First-principles data

At the PBE0-D3(BJ)//ωB97X-D3(BJ) level, the gas-phase proton-transfer reaction WBr5 + CH3CH2OH → W(CH3CH2O)Br4 + HBr (remark: the same calculation in ωB97M-V missed its lab check on transition metals' reaction enthalpies; strong spin-orbit coupling is left out) shows a reaction enthalpy at 298 K of -43.4 kJ/mol.

At the GGA-PBEsol level, the band of the Mo-Cl stretch of Cl bonded to Mo (one mode per cell) at the reacting site before the step O-H* + O-MoO2Cl* → (O)2MoO2* + HCl (earlier: MoO2Cl2 binds at O-H and loses Cl as HCl) on hydroxylated monoclinic HfO2(001) (bridging OH density 7.6 nm⁻²) (cell area 1.1 nm²) (remark: such values missed their lab check in r2SCAN+rVV10; less sure, as it couples to atoms that were held) shows a harmonic wavenumber of 318 cm-1.